Computed values

* ReNbS4, sheet, biaxially strained in plane by +4.8%: PBE hole eff. mass (directional harmonic avg.) 1.071 m₀, strain energy 60.85 meV atom⁻¹, mean in-plane 2D stress (positive = tensile) 6.351 N/m
* AlN (space group P-6m2): LDA softest optical mode frequency at q = 0 (negative if unstable) -313.2 cm-1
* α-HfNBr, P = 2 GPa: PBE+D3(BJ) (remark: without LO-TO splitting) ω_max(Γ) 692 cm-1
* Ga2Al3N3Sb2 (space group R3m): SevenNet-l3i5 (machine-learned potential) volume 17.0 A^3/atom